optB88-vdW//r2SCAN+rVV10 run on clean Pt(111), reaction Ru(chd)(CO)3 → Ru(chd)(CO)2* + CO* (Ru(chd)(CO)3 = tricarbonyl(1,3-cyclohexadiene)ruthenium), slab cell with a surface area of 1.07 nm² (remark: r2SCAN+rVV10 missed its lab check on barriers; a higher saddle may lie on the way; an unconfirmed saddle; its electronic state is in doubt; the adsorbed molecule has a nearly broken bond) finished: reaction barrier from the adsorbed state = 0.12 eV
r2SCAN+rVV10 run on (2×1)-O/W(110) with 1/2 ML of O at 3-fold sites, reaction Ru(tmm)(CO)3 → C7H5O3Ru* + H* (by C-H scission, on the surface's metal atoms; Ru(tmm)(CO)3 = tricarbonyl(trimethylenemethane)ruthenium), slab cell with a surface area of 1.13 nm² (remark: this method missed its lab check on barriers; a bond of the adsorbed molecule is much longer than in the gas; a lower, reacted state exists; a structure isn't fully relaxed; the saddle may be that of another motion) finished: reaction barrier from the adsorbed state = 1.17 eV
rev-vdW-DF2//r2SCAN+rVV10 run on (0001) surface of cobalt with all fcc hollow sites occupied by hydrogen atoms, reaction Ru(EtCp)2 → Ru(EtCp)* + EtCp* (Ru(EtCp)2 = bis(ethylcyclopentadienyl)ruthenium), slab cell with a surface area of 0.84 nm² (remark: r2SCAN+rVV10 missed its lab check on barriers; a higher saddle may lie on the way; an unconfirmed saddle; crowded by its periodic images) finished: reaction barrier from the adsorbed state = 2.29 eV
HSE06-D3(BJ)//r2SCAN+rVV10 run on a-SiO₂ with a surface OH coverage of 4.1 per nm², reaction C6H6O3P* + H* → PhPO3H2 at a full inhibitor layer of phenylphosphonic acid (bound by PhPO3H2 + OH* → PC6H6O3* + H2O; 3.4 per nm²), slab cell with a surface area of 1.45 nm² (remark: r2SCAN+rVV10 missed its lab check on layers' densities and losses; one patch of a glass that a learned potential made; the saddle may be that of another motion; the slab has a lower form) finished: activation barrier = 2.48 eV
HSE06-D3(BJ)//r2SCAN+rVV10 run on Si(100)-(2×1), with one H on each dimer atom, carrying the product of Mo(MeCp)(CO)2(NO) → Mo(MeCp)(CO)(NO)* + CO, reaction MoH(MeCp)(CO)(NO)* + H2 → MoH2(CO)(NO)* + MeCpH, 1.18 nm² cell (remark: not checked against measurements; a lower path may exist) finished: reaction barrier from the adsorbed state = 1.59 eV, transition-state energy relative to the separated reactants = 1.51 eV
HSE06-D3(BJ)//r2SCAN+rVV10 run on aminated monoclinic HfO₂(001) with 3.8 × 10¹⁴ cm⁻² bridging NH₂ and 3.8 × 10¹⁴ cm⁻² bridging OH, reaction O-H* + MoOCl4 → O-MoOCl3* + HCl, slab cell with a surface area of 1.06 nm² (remark: r2SCAN+rVV10 missed its lab check on barriers; a higher saddle may lie on the way; an unconfirmed saddle; the slab has a lower form) finished: reaction barrier from the adsorbed state = 0.39 eV, transition-state energy relative to the separated reactants = -1.15 eV
optB88-vdW//r2SCAN+rVV10 run on disordered RuO2 layer on Ru(0001), with 3.8 OH per nm² (a model of ruthenium's native oxide), reaction C4H12NOSi* + H* → C4H13NOSi at a full inhibitor layer of bis(dimethylamino)dimethylsilane (bound by SiMe2(NMe2)2 + H* → SiC4H12N* + C2H7N; 1.9 per nm²), 1.57 nm² cell (remark: r2SCAN+rVV10 missed its lab check on layers' densities and losses; its electronic state is in doubt; one patch of a glass that a learned potential made) finished: activation barrier = 0.46 eV, reaction energy ΔE, products in the adsorbed state = 0.34 eV, E_rxn, separated final state = 2.11 eV, product desorption energy = 1.77 eV
r2SCAN+rVV10 run on clean Mo(110), reaction C5H13O2Si* + H2 → C5H14O2Si + H* at a full inhibitor layer of trimethoxy(propyl)silane (bound by Si(nPr)(OMe)3 → SiC5H13O2* + CH2O* + ½ H2; 2.0 per nm²), slab cell with a surface area of 1.54 nm² (remark: this method missed its lab check on layers' densities and losses; a lower path may exist; an unconfirmed saddle; the saddle may be that of another motion) finished: reaction barrier from the adsorbed state = 0.99 eV, transition-state energy relative to the separated reactants = 0.94 eV
r2SCAN+rVV10 run on clean Ru(0001), reaction Hf(OtBu)4 → Hf(OtBu)3* + OtBu* (Hf(OtBu)4 = tetrakis(tert-butoxo)hafnium) at a full inhibitor layer of (dimethylamino)trimethylsilane (bound by SiMe3(NMe2) → SiC5H14N* + ½ H2; 1.9 per nm²), slab cell with a surface area of 1.57 nm² (remark: not checked against measurements; from a constrained structure, not a true saddle; the inhibitors move aside, over an unknown barrier) finished: reaction barrier from the adsorbed state = 3.31 eV
r2SCAN+rVV10 run on a-Al₂O₃ with a surface OH coverage of 7.2 per nm², reaction SiH3Cl → SiH3* + Cl* (with one of the surface's OH pulled off it and onto the Si in the product's settled form, so that the unit has no bond to the surface), slab cell with a surface area of 1.11 nm² (remark: this method missed its lab check on barriers; a lower path may exist; includes a surface proton's move; one patch of a glass that a learned potential made; the slab has a lower form) finished: reaction barrier from the adsorbed state = 1.24 eV
r2SCAN+rVV10 run on distorted bare cubic TaN(100) surface, reaction Ru(EtCp)(dmpd) → C14H19Ru* + H* (by C-H scission, on the surface's metal atoms; Ru(EtCp)(dmpd) = (2,4-dimethylpentadienyl)(ethylcyclopentadienyl)ruthenium), slab cell with a surface area of 1.54 nm² (remark: this method missed its lab check on barriers; a higher saddle may lie on the way; a structure isn't fully relaxed; crowded by its periodic images; its electronic state is in doubt; other bonds change too; the adsorbed molecule has a nearly broken bond; the ideal slab's distortion is peculiar to this cell) finished: reaction barrier from the adsorbed state = 1.59 eV
r2SCAN+rVV10 run on hydroxyl-covered wurtzite ZnO(0001) (bridging OH coverage 5.6 nm⁻²), reaction O-H* + Ru(dmbd)(CO)3 → O-Ru(CO)3(dmbd·H)* (Ru(dmbd)(CO)3 = tricarbonyl(2,3-dimethylbutadiene)ruthenium), slab cell with a surface area of 1.08 nm² (remark: this method missed its lab check on barriers; a lower path may exist; a lower, reacted state exists; the polar slab has an unscreened field) finished: reaction barrier from the adsorbed state = 1.68 eV
r2SCAN+rVV10 run on clean Cu(111), reaction RuO4 → RuO4* (between the inhibitors) at a full inhibitor layer of thiophene (bound by thiophene → C4H3S* + ½ H2; 4.7 per nm²), slab cell with a surface area of 1.48 nm² (remark: not checked against measurements; the adsorbed precursor is ionized, so this holds only at about one per cell; the inhibitors move aside, over an unknown barrier; the top may be a constrained point on the way into the layer) finished: reaction barrier from the adsorbed state = 0.40 eV
optB88-vdW//r2SCAN+rVV10 run on bare TiN(100), reaction C6H18NSi2* → CH3* + C5H15NSi2* at a full inhibitor layer of hexamethyldisilazane (bound by SiMe3(NHSiMe3) → Si2C6H18N* + ½ H2; 1.7 per nm²), 1.78 nm² cell (remark: r2SCAN+rVV10 missed its lab check on layers' densities and losses; an unconfirmed saddle; the saddle may be that of another motion) finished: activation barrier = 1.63 eV
rev-vdW-DF2//r2SCAN+rVV10 run on amorphous MoO3 with 4.1 OH per nm² (a model of molybdenum's native oxide), carrying the product of Mo(MeCp)(CO)2(NO) → Mo(MeCp)(CO)(NO)* + CO, reaction Mo(MeCp)(CO)(NO)* + H2 → MoH(CO)(NO)* + MeCpH, 1.46 nm² cell (remark: not checked against measurements; a higher saddle may lie on the way; a lower path may exist; a spin crossing wasn't calculated; one patch of a glass that a learned potential made; the precursor's own reaction is doubtful) finished: reaction barrier from the adsorbed state = 1.71 eV, transition-state energy relative to the separated reactants = 1.63 eV
RPBE//r2SCAN+rVV10 run on clean Rh(111), reaction Ru(EtCp)2 → C14H17Ru* + H* (by C-H scission; Ru(EtCp)2 = bis(ethylcyclopentadienyl)ruthenium), slab cell with a surface area of 0.99 nm² (remark: r2SCAN+rVV10 missed its lab check on barriers; a higher saddle may lie on the way; crowded by its periodic images; its electronic state is in doubt; r2SCAN+rVV10's magnetism here may be an artefact; the adsorbed molecule has a nearly broken bond) finished: reaction barrier from the adsorbed state = 0.88 eV